| Formula | Symmetry | System | Functional | Remark | Result |
|---|---|---|---|---|---|
| reaction CH2CCH2* → CH2CCH* + H* on tetragonal MoSi2(110) | - | - | non-spin-polarized r²SCAN+rVV10//rev-vdW-DF2 in VASP | the same calculation in rev-vdW-DF2 missed its lab check; these minima needn't be the lowest | forward barrier height from the neighbouring reactant-side minimum to the transition state 0.680 eV; reverse barrier from the local minimum just after the transition state 0.191 eV |
| amorphous Ga-Zn mixed oxide with a molar Ga-to-Zn ratio of 2:1 | - | O atom (bonded to 2 Ga and 1 Zn; 3.99 Å from the defect) at interstitial H (charge -1; as a hydroxyl; nearest metals Ga at 2.4 Å, Ga at 2.4 Å, Ga at 2.5 Å, Ga at 2.5 Å and Ga at 2.6 Å) | HSE06 on r²SCAN geometries | such values missed their lab check; a learned potential made the glass; metals trap two of the electrons, and in HSE06 such forms are almost never as stable as charge +1 | electric quadrupole coupling constant C_Q of the O-17 nucleus 5.18 MHz |
| P at the Σ9 (114)[1-10] symmetric tilt grain boundary in fcc Ir | - | one solute atom per 1.25 nm² | DFT-r2SCAN | not checked against measurements; the parted cell's thin grains changed as it relaxed | E_seg^FS (substitutional site in bulk Ir → most stable site on either fracture surface, negative = bound) -3.97 eV |
| alpha-quartz SiO2 | P3221 | vacancy of Si next to interstitial H, charge -2, spin 1/2, about C1 symmetry, nucleus: Si with 4 O at 1.60 to 1.68 Å, 3.86 Å from the atom with the most spin | DD-PBE0 on HSE06 geometries | the isotropic part lacks core polarization | ²⁹Si Fermi contact term -1.94 MHz; axial spin-dipolar term b of the ²⁹Si A-tensor (A∥ = a_iso + 2b) -0.52 MHz |
| the gas-phase abstraction TaBr5 + CH3 → TaBr4 + CH3Br | - | - | PW6B95-D3(BJ)//ωB97X-D3(BJ) | the same calculation in ωB97M-V missed its lab check on activation energies; strong spin-orbit coupling is left out | enthalpy of the doublet transition state relative to the separated reactants at 298 K 11.3 kJ mol⁻¹ |
| the reactant complex of the gas-phase reaction HN(CH3)2 + cyclo[NHSiH2NHSiH2] → CH3N(CH3)SiH2NHSiH2NH2 | - | singlet; second reactant: a molecular model of a silazane ring of two Si; surface modeled: silicon nitride | PBE0-D3(BJ)//ωB97X-D3(BJ) | not checked against measurements; a structure keeps a stray imaginary mode | enthalpy relative to the separated reactants at 298 K -34.2 kJ mol⁻¹ |
| the gas-phase ion-pair formation e⁻ + furan → C4H3O⁺ (SMILES [c]1ccoc1) + H⁻ + e⁻ | - | - | CCSD(T)//ωB97X-D3(BJ) | not checked against measurements | thermochemical threshold Eth(0 K) 13.40 eV |
| a free-standing (001) film of 6 cation layers cut from β (C2/m) Ga2O3 | - | indexed on a 12.2 × 3.0 × 5.8 Å cell, 2×1 cell, with 1 NH3 taken up on each face per 37 Å² cell | r²SCAN on r²SCAN+rVV10 geometries | not checked against measurements; sensitive to the arrangement of H | magnitude of the vacuum-level step across the film 0.00 eV |
| P1 Ta1 | I4₁md, No. 109 | freestanding [100]-oriented nanowire, 0.6 nm in diameter,, wire stoichiometry Ta₃P₃, 6 atoms in the 1D unit cell | RPBE on rescaled r²SCAN geometries | - | g(EF), electronic density of states per atom at the Fermi level 0.682 states/(eV atom) |
| tetragonal (P4mm) BaTiO₃(001) sandwiched between short-circuited Pt(001) electrodes | - | 21 cation planes thick, ending in TiO2, fcc Pt strained to fit the film, abrupt single-domain model, at the interface that the polarization points toward | r²SCAN+rVV10 | not checked against measurements | O(film)–Pt(electrode) contacts per unit interface area 12.7 per nm²; smallest interatomic separation between film-side O and electrode-side Pt 2.14 Å; mean interfacial bond length between film O and electrode Pt 2.14 Å; Ti(film)–Pt(electrode) contacts per unit interface area 25.4 per nm²; smallest interatomic separation between film-side Ti and electrode-side Pt 2.82 Å; mean interfacial bond length between film Ti and electrode Pt 2.82 Å |
| α-Al₂O₃ | R3̄c, No. 167 | Br at the O position, total magnetic moment 1 μB for q = +2 and 0 μB for q = +1, metastable configuration at q = +1 | DD-r²SCAN | one charge is never the lowest (negative U); from an extrapolated curve; such barriers missed their lab check, and real ones can be far lower | classical barrier for hole capture at charge state +1 (configuration-coordinate diagram) 0.10 eV |
| Si(100)-(2×1), with one H on each dimer atom | - | reaction Si-H* + butanal → Si-(butanal·H)*, 1.18 nm² cell, gas at 10 Pa | transition-state theory on HSE06-D3(BJ)//r²SCAN+rVV10 | r2SCAN+rVV10 missed its lab check on sticking probabilities | common logarithm of the net per-site reaction rate in s⁻¹ at 150 °C, competition from other reactions ignored -10.5; common logarithm of the net per-site reaction rate in s⁻¹ at 250 °C, competition from other reactions ignored -8.6; common logarithm of the net per-site reaction rate in s⁻¹ at 350 °C, competition from other reactions ignored -7.2; common logarithm of the net per-site reaction rate in s⁻¹ at 450 °C, competition from other reactions ignored -6.3 |
| amorphous In-Ga-Zn oxide (In:Ga:Zn = 1:3:6) | - | O atom (neighbours Ga at 1.89 Å (which has 5 O), Ga at 1.90 Å (3 O), In at 2.16 Å (6 O), Zn at 2.32 Å (5 O); 3.0 Å from the defect) at an O vacancy holding one H (charge 0; as H on metal; the missing O was bonded to 1 Ga and 2 Zn; nearest metals Ga at 1.7 Å, Zn at 1.8 Å, Zn at 2.2 Å, Zn at 2.6 Å and Ga at 3.2 Å) | HSE06 on r²SCAN geometries | a learned potential made the glass; this form is never the stable one in HSE06 | s-channel spin population in the atom's projector augmented-wave sphere 0.005 electrons; p component of the local spin magnetization in the PAW sphere 0.032 electrons |
| gaseous [V(NEtMe)4]2 | - | - | r²SCAN-D4//PBE0-D3(BJ) | a ground state's spin is unsure | E(triplet) − E(singlet) 0.3 kJ mol⁻¹ |
| Mo | Im3̄m, No. 229 | Nᵢ migration, N₂ pressure of 1 bar, dilute limit assumed, compound phases excluded | PBEsol + harmonic transition-state theory on rescaled r²SCAN geometries and vibrations | the same calculation in r2SCAN missed its lab check on diffusivities | log10 P (permeability in atoms/m/s, T = 100 °C) 2.3; log10 P (permeability in atoms/m/s, T = 400 °C) 9.3; log10 P (permeability in atoms/m/s, T = 800 °C) 12.6 |
| wurtzite Al₀.₇₅Sc₀.₂₅N with Mg on 12.5% of the cation sites and compensating vacancies on 4.17% of the N sites | - | no applied stress, one SQS realization with cell contents Al₃₀Sc₁₂Mg₆N₄₆ | DFT-PBEsol | - | ε⊥^S (static, E ⊥ c) 10.00; εzz (static, z ∥ c) at constant strain 14.54 |
| gas-phase reaction TaCl4(NiPr2) → TaCl4(NHiPr) + propene | - | - | CCSD(T)//PBE0-D3(BJ) | not checked against measurements | heat of reaction at 298 K (ΔH, negative if exothermic) 69.2 kJ mol⁻¹ |
| free pair of neutral sodium and argon atoms | - | lowest-energy state found, with respect to the isolated atoms | scalar-relativistic Hartree-Fock | not checked against measurements | E_int at R = 1.5 Å 10.96 eV; E_int at R = 1.6 Å 7.566 eV; E_int at R = 1.8 Å 3.616 eV; E_int at R = 2 Å 1.785 eV; E_int at R = 2.2 Å 0.942 eV; E_int at R = 2.4 Å 0.549 eV |
| dissociative electron attachment to gas-phase CF₃SF₅ forming CF₃⁻ and SF₅ | - | parent molecule: trifluoromethylsulfur pentafluoride | B2GP-PLYP-D3(BJ)//ωB97X-D3(BJ) | not checked against measurements | thermochemical threshold Eth(0 K) 0.97 eV |
| Hf1 O4 Zr1 | Pc, No. 7 | Ti at the Hf position, polar orthorhombic phase, Hf and Zr in alternate (001) planes, charge -1, spin 1/2, about C1 symmetry, nucleus: O with 1 Ti at 2.03 Å and 2 Zr at 2.03 to 2.15 Å, 2.03 Å from the atom with the most spin | r²SCAN on HSE06 geometries | - | ¹⁷O NQCC 1.39 MHz; net unpaired spin inside the atomic Voronoi polyhedron -0.007 electrons |
| zinc-blende SiGe | - | Fe interstitial, alloy with ordered site occupancy, spin-only moment 3 μ_B at charge state +1, 2 μ_B at charge state 0 | DFT-HSE06 | such barriers missed their lab check, and real ones can be far lower | classical activation energy for electron capture at charge +1, from the CC diagram 0.16 eV; Eb (Marcus), electron capture, q = +1 0.13 eV; ΔEb for h⁺ capture (Marcus), initial charge state 0 0.73 eV |
| N₂H₄* dissociation to 2 NH₂* on Rh(111) pre-covered with 6.0 Cl atoms/nm² | - | 1.01 nm² surface supercell | rev-vdW-DF2 | the barrier may be too low, as DFT didn't follow the whole path | length of the breaking N-N bond at the TS 2.72 Å; abs(ν_imag) at the TS, rigid slab 248 cm^-1; total net Bader charge of the adsorbed species in the TS geometry -0.26 e; zero-point energy correction to the forward activation energy -0.21 eV |
| amorphous HfO2 with 6.7 OH per nm² | - | (cyclopentadienyl)tris(dimethylamido)hafnium adsorbed on a full inhibitor layer of butanethiol (bound by BuSH + OH* → C4H9S* + H2O; 3.3 per nm²), 1.19 nm² cell, gas at 10 Pa | transition-state theory on ωB97M-V//r²SCAN+rVV10 | not checked against measurements; one patch of a glass that a learned potential made; with estimated vibrations | log10 of the equilibrium site occupancy (fraction of sites) by the intact molecule at 250 °C, neglecting reactions -6.4 |
| amorphous InGaZnO_x (In/Ga/Zn molar ratio 3/1/1) | - | O atom (bonded to 2 In, 1 Ga and 1 Zn; 3.46 Å from the defect) at an O vacancy (charge 0; the missing O was bonded to 3 In; nearest metals In at 1.9 Å, In at 1.9 Å, In at 2.0 Å, Ga at 3.5 Å and In at 3.8 Å) | DFT-r2SCAN | such values missed their lab check; a learned potential made the glass | electric quadrupole coupling constant C_Q of the O-17 nucleus 3.02 MHz; quadrupolar asymmetry parameter ηQ 0.60 |